Compound; Space group; Case; Theory; Remark; Result
CuAl2-type NiTa₂; I4/mcm; (100) slab, 12.3 Å film; r2SCAN meta-GGA; -; workfunction 3.65 eV
Sc4HfTiO10; Cm; neutral Sc vacancy (site 3 of 4), 48-atom cell, from the pure elements; HSE06 hybrid DFT; doubtful: it includes the strain energy of another functional's geometry; energy of formation 15.60 eV
CdLiRbS₂; I4̄m2; -; r2SCAN meta-GGA; -; "unit-cell parameter a 4.196 Å; lattice constant c 13.85 Å"
strontium scandate; Cmcm; substitutional Pb impurity at the Sc site, 1 in 12; MS-PBEl; doubtful: it includes the strain energy of another functional's geometry; energy of substitution 7.59 eV
MoTiSeTe₃; P3m1; neutral Se vacancy (site 1 of 2), 36-atom cell, from the pure elements; MACE-MPA-0 (machine-learned potential); doubtful: it includes the strain energy of another functional's geometry; energy of formation 2.11 eV
GaSF; Pnnm; atomically thin sheet, 3 layers; rVV10; doubtful; direction-averaged hole mass mh (harmonic mean) 3.759 m₀
ScAgH₄Cr₂O₁₀; P1̄; substitutional Nb impurity at the Cr site, 1 in 6; DSH; doubtful; computed largest gap near EF 2.951 eV
AlNb₄C₂P; P6̄m2; (112̄0) slab, 6.4 Å film; DFT-LDA; -; computed energy gap 0.00 eV
MnFe₂GeN; I4/mcm; -; HSE06 hybrid DFT; "not the ground state; doubtful: it includes the strain energy of another functional's geometry"; formation energy 0.26 eV/atom
NiNbTa; Fddd; (100) slab, 3.8 Å film; r2SCAN+SOC; doubtful: it includes the strain energy of another functional's geometry; surface energy σ 2.75 J m⁻²
Cr5MoGe2; P-4m2; -; OFR2; doubtful: it includes the strain energy of another functional's geometry; formation energy -0.06 eV/atom
Mo2SeTe3; P1; I substituting for Se (site 1 of 2), 1 in 4; rVV10; -; energy of substitution 1.00 eV